Simulation summary

## Be2SnPbPAs3 (#1)
DFT-PBEsol results
N(E) within ~0.4 eV of EF: 0.064 states/eV per atom
mixing enthalpy with respect to C2 Be2Sn2PAs3 and C2 Be2Pb2PAs3: 1.175 meV atom⁻¹

## NiCd2Zn3O6 (#146)
DFT-r2SCAN results
N(E) within ~0.4 eV of EF: 0.086 states/eV per atom
spin polarization around the Fermi energy: -86.97 %
highest spin magnetic moment among all atomic sites: 1.613 μB

## TaNbRu3 (#63)
DFT-HSE06 results
N(E) within ~0.4 eV of EF: 0.385 states/eV per atom
highest Gamma-point phonon wavenumber of the calculated cell: 292.3 cm⁻¹
mixing enthalpy with respect to I4/mmm Ta2Ru3 and I4/mmm Nb2Ru3: -1.261 meV atom⁻¹

## Pb5SnS5Te (P3m1), -2% biaxial strain in the (11-20) plane
DFT (LDA) results
N(E) within ~0.4 eV of EF: 0.079 states/eV per atom

## B7N5As2 (#119), on the lattice of B7N5P2
DFT-PBEsol results
N(E) within ~0.4 eV of EF: 0.059 states/eV per atom

## Ru3RhSn8 (#89), +2% biaxial strain in the (100) plane, other dimensions held
DFT-r2SCAN results
N(E) within ~0.4 eV of EF: 0.550 states/eV per atom
strain energy per atom: 13.98 meV atom⁻¹
mean in-plane stress σ∥ (positive = tensile): 5.394 GPa

## Ba2MgCdAu4Zn4 (#12), on the lattice of Ba2MgInAu4Zn4
r2SCAN+rVV10 results
N(E) within ~0.4 eV of EF: 0.426 states/eV per atom

## FeRuPt4 (#65)
AM05 results
N(E) within ~0.4 eV of EF: 1.000 states/eV per atom
spin polarization around the Fermi energy: 4.35 %
highest spin magnetic moment among all atomic sites: 2.933 μB

## Ga2AlNAs2 (Cm)
DFT-PBEsol results
N(E) within ~0.4 eV of EF: 0.048 states/eV per atom

## Pd6FeCoAg4 (I4/mmm)
WC results
remark: not the ground state
N(E) within ~0.4 eV of EF: 0.691 states/eV per atom
spin polarization around the Fermi energy: -43.20 %
highest spin magnetic moment among all atomic sites: 3.160 μB

## Ru4Cu3NiP4 (#215)
BEEF-vdW results
remark: doubtful
N(E) within ~0.4 eV of EF: 0.443 states/eV per atom

## Fe3N2 (#139), +1.5% uniaxial strain along [100]
rev-vdW-DF2 results
remark: not the ground state
N(E) within ~0.4 eV of EF: 1.192 states/eV per atom
highest spin magnetic moment among all atomic sites: 2.465 μB

## Ti4RuIrSi4 (#12)
HISS results
N(E) within ~0.4 eV of EF: 0.513 states/eV per atom
VRH shear modulus G: 107.9 GPa
isotropic Young's modulus in the Voigt–Reuss–Hill (VRH) scheme: 275.9 GPa
highest Gamma-point phonon wavenumber of the calculated cell: 523.1 cm⁻¹
mixing enthalpy with respect to Immm Ti2IrSi2 and Immm Ti2RuSi2: 1.389 meV atom⁻¹
isotropic Poisson ratio (VRH): 0.278

## CoIr2NiSi2 (#82)
r2SCAN+rVV10 results
N(E) within ~0.4 eV of EF: 0.713 states/eV per atom
mixing enthalpy with respect to P-4m2 Ir3NiSi2 and P-4m2 Co3NiSi2: 21.35 meV atom⁻¹

## Ir5Co (#123)
HISS results
N(E) within ~0.4 eV of EF: 0.538 states/eV per atom
spin polarization around the Fermi energy: 3.94 %
highest spin magnetic moment among all atomic sites: 2.457 μB

## MgCuAs (P4/nmm)
rMS-RPBEl results
N(E) within ~0.4 eV of EF: 0.069 states/eV per atom

## WRu3Si2 (#123)
DFT-r2SCAN results
N(E) within ~0.4 eV of EF: 0.385 states/eV per atom

## BaPd2Sn (#12)
optB88-vdW results
N(E) within ~0.4 eV of EF: 0.584 states/eV per atom

## TaRh (#123)
BLYP results
N(E) within ~0.4 eV of EF: 0.857 states/eV per atom

## Sc4AsSbPBi (P2/m)
DFT-HSE06 results
N(E) within ~0.4 eV of EF: 0.102 states/eV per atom
highest Gamma-point phonon wavenumber of the calculated cell: 302.5 cm⁻¹
mixing enthalpy with respect to P2/m Sc4AsSb2Bi and P2/m Sc4AsP2Bi: 75.36 meV atom⁻¹

## Ge5C (#4), +4.5% uniaxial strain along [010]
MS-B86bl results
N(E) within ~0.4 eV of EF: 0.200 states/eV per atom

## PtAl (#62)
rMS-RPBEl results
N(E) within ~0.4 eV of EF: 0.302 states/eV per atom

## Sc3Ni6ZnIn2 (#71)
r2SCAN+rVV10 results
remark: doubtful: the average over energy may be far from the value at the Fermi level itself, and can even change the other way
N(E) within ~0.4 eV of EF: 0.644 states/eV per atom

## Nb2Ni (Fmmm)
DFT-r2SCAN results
N(E) within ~0.4 eV of EF: 0.834 states/eV per atom
highest Gamma-point phonon wavenumber of the calculated cell: 257.8 cm⁻¹